First-principles data

Formula	Symmetry	Case	Functional	Density of states within about 0.4 eV of the Fermi level [states/eV per atom]
SnGe$_4$Si	P3m1	neutral Sn-on-Ge antisite (next to 3 Ge and 1 Sn), cell size N$_{atoms}$ = 24	optB86b-vdW	0.078
omega-tungsten diboride	-	-	PBE	0.274